Simulation summary

Compound, Space group, Functional, Remark, Electron band mass [m_0]
C16H12N8S2, P-1, r²SCAN+D3(BJ)-ATM, doubtful, 5.24